| Crystal | Symmetry | System | Theory | Result |
|---|---|---|---|---|
| monoclinic HfO2 | P21/c | Mg on Hf's site next to W on Hf's site, charge -1, spin 1/2, about C1 symmetry, nucleus: O with 1 W at 1.93 Å and 2 Hf at 2.13 to 2.17 Å, 1.93 Å from the atom with the most spin | HSE06 hybrid DFT | ¹⁷O A_iso 3.21 MHz; anisotropic ¹⁷O hyperfine coupling constant b (A∥ = a + 2b) -5.47 MHz; e²qQ/h for ¹⁷O -2.63 MHz; quadrupole asymmetry parameter 0.69; atomic spin population (Voronoi partitioning) 0.032 electrons; p-projected spin magnetization within the atom's PAW sphere 0.004 electrons |
| α-Al2O3 | - | Re incorporated on the Al sublattice (Re_Al), charge +1, spin 3/2, about C3 symmetry, nucleus: O with 3 Al at 1.86 to 2.01 Å and 1 Re at 1.98 Å, 1.98 Å from the atom with the most spin, mean of 3 alike | DD-PBE0 on HSE06 geometries | ¹⁷O A_iso -1.92 MHz; anisotropic ¹⁷O hyperfine coupling constant b (A∥ = a + 2b) 3.25 MHz; atomic spin population (Voronoi partitioning) 0.126 electrons |